First-principles data

| Formula | Symmetry | System | Theory | Remark | Result |
|---|---|---|---|---|---|
| rhombohedral Pt$_6$ZrSc | R$\bar{3}$m | - | r2SCAN | - | net magnetization 0.0 μB per atom |
| MgZrN2 | R-3m | - | HSE06 | - | computed direct gap E$_g$^dir 3.17 eV |
| orthorhombic Co$_2$MgLa | Pmma | - | r2SCAN | - | lowest optical phonon frequency at Γ -74 1/cm; ω$_{max}$(Γ) without LO-TO splitting 249 1/cm |
| orthorhombic Pd$_2$CaSeO$_6$ | Cmmm | - | r2SCAN | - | crystallographic density D$_x$ 5.93 g/cc; ΔE vs. competing phases 257 meV per atom; cohesive energy E$_c$ 4.05 eV/atom; Fermi-level density of states 0.22 per eV per atom |
| orthorhombic TiGaO$_3$ | Pbam | - | r2SCAN+U | - | computed direct gap E$_g$^dir 1.26 eV |
| hexagonal FeInO3 | P63/mmc | transition: Néel | HSE06 fit to orders | - | θ$_{CW}$ (HSE06, fit to magnetic configurations) -1038 K |
| triclinic CrFe$_2$LuO$_6$ | P1 | - | r2SCAN+U | - | modulus of rigidity (G) 91 GPa; Young's modulus of elasticity 238 GPa |
| monoclinic InRuCaGe$_2$ | C2/m | - | r2SCAN | - | net magnetization 0.0 μB per atom |
| HgBeTe₂ | I4̄2d | - | HSE06 | - | computed direct gap E$_g$^dir 1.91 eV; computed E$_{gap}$ with SO coupling 1.60 eV |
| orthorhombic Cu$_2$Nd$_2$O$_5$ | Pbam | - | r2SCAN | 4f levels left out | computed VBM–CBM gap 0.9 eV |
| cubic Pd$_4$TiSc$_3$Sb$_4$ | P$\bar{4}$3m | - | r2SCAN+rVV10 | - | crystallographic density D$_x$ 7.31 g/cc; ΔE vs. competing phases 30 meV per atom; cohesive energy E$_c$ 4.86 eV/atom; Fermi-level density of states 0.38 per eV per atom |
| orthorhombic ScCo$_2$Sr$_2$N$_3$ | Cmc2$_1$ | - | r2SCAN | - | net magnetization 0.0 μB per atom |
| hexagonal Mo$_3$VSe$_8$ | P$\bar{6}$m2 | - | r2SCAN+rVV10 | - | average volume per atom 21 Å³ per atom |
| monoclinic Ca$_5$CAs$_2$ | P2$_1$/c | - | r2SCAN | - | average volume per atom 25 Å³ per atom |
| triclinic ZrLu$_2$O$_5$ | P$\bar{1}$ | - | r2SCAN | - | crystallographic density D$_x$ 8.27 g/cc; ΔE vs. competing phases 52 meV per atom; cohesive energy E$_c$ 7.35 eV/atom |
| monoclinic MoLu$_2$O$_5$ | P2/m | - | r2SCAN | - | crystallographic density D$_x$ 8.66 g/cc; ΔE vs. competing phases 42 meV per atom; cohesive energy E$_c$ 6.75 eV/atom |